crystal  symmetry  theory  result  observed
Li2Pb(OH)6  P21/c  DFT (r2SCAN)  energy offset between the first and second valence bands 0.00 eV  -
CaPdGa2Al  Imm2, orthorhombic  DFT (r2SCAN)  theoretical bandgap 0.00 eV  -
Sc3Co2Zn9  Immm, orthorhombic  DFT (r2SCAN)  orbital-resolved DOS at EF for Sc 3d (eV⁻¹ per Sc atom) 1.03; orbital-resolved DOS at EF for Co 3d (eV⁻¹ per Co atom) 0.88; orbital-resolved DOS at EF for Zn 3d (eV⁻¹ per Zn atom) 0.013  -
Ag2CoF4  Pbca, orthorhombic  r2SCAN+U  EFG Vzz (Ag) -6.16 ×10²¹ V/m²; asymmetry parameter of the electric field gradient at Ag 0.80; EFG Vzz (Co) 9.66 ×10²¹ V/m²; asymmetry parameter of the electric field gradient at Co 0.02; magnitude of CQ(Co) 98.1 MHz; maximum cobalt nuclear quadrupole resonance (NQR) frequency 21.0 MHz  -
BiNiO3  P-1  DFT (r2SCAN)  Curie temperature 252 K; mean-field transition temperature TMF 349 K; θCW -337 K; bandwidth of spin-wave excitations 106 meV  Curie temperature = 290 K (perovskite), Curie-Weiss temperature = -262 K (perovskite)
KCu2TeCl8  P-1, triclinic  r2SCAN+U+rVV10  mean Bader charge on potassium atoms 0.88 e; mean Bader charge on copper atoms 0.82 e; mean Bader charge on tellurium atoms 1.83 e; mean Bader charge on chlorine atoms -0.54 e  -
Sr7Au3  P63mc, hexagonal  DFT (r2SCAN)  shortest Sr–Au distance 3.16 angstrom  -
BaCaMgSbP  Cmc21, orthorhombic  r2SCAN+rVV10  formation energy per atom -1.20 eV/atom  -
Pu(NO2)3  R3m, rhombohedral  r2SCAN+U  E above hull 227 meV/atom; crystal density 5.03 g cm⁻³  -
La3InGa2  P4/mmm  DFT (r2SCAN)  mean Bader charge on lanthanum atoms 1.20 e; mean Bader charge on indium atoms -1.13 e; mean Bader charge on gallium atoms -1.23 e  -
LaAuGaAl2  Imm2, orthorhombic  DFT (r2SCAN)  reflectivity at 450 nm 53 %; reflectivity at 550 nm 57 %; reflectivity at 633 nm 60 %; reflectivity at 650 nm 61 %  -
Li2PuPN  I4/mcm  DFT (r2SCAN)  EFG Vzz (N) 1.12 ×10²¹ V/m²; asymmetry parameter of the electric field gradient at N 0.27; magnitude of CQ(N) 0.554 MHz; maximum nitrogen nuclear quadrupole resonance (NQR) frequency 0.452 MHz  -
RbCaBr2F  P4/mmm  r2SCAN+rVV10  conduction-band effective mass parallel to the ab plane 0.36 m_0; me*[001] 0.42 m_0  -
Ti2Co3Zn2  R-3m  DFT (r2SCAN)  plasma energy ħω_p 2.89 eV; root mean square (RMS) electron velocity on the Fermi surface 2.73 ×10⁵ m/s; bulk resistivity × electron mean free path 17.0 ×10⁻¹⁶ Ω m²; minimum plasma frequency 2.84 eV; ωp,max 2.99 eV; ρ × λ (best axis) 16.2 ×10⁻¹⁶ Ω m²  -
Li2CaCeTe4  P2/m  r2SCAN+rVV10  shortest Li–Te distance 2.98 angstrom; shortest Ce–Te distance 3.04 angstrom; shortest Ca–Te distance 3.13 angstrom  -
Ta2Fe3Sn  P63/mmc  DFT (r2SCAN)  maximum integrated spin magnetization within an atomic sphere 2.50 μB; ΔE (lowest non-altermagnetic order minus lowest altermagnetic order) -240 meV per magnetic atom  -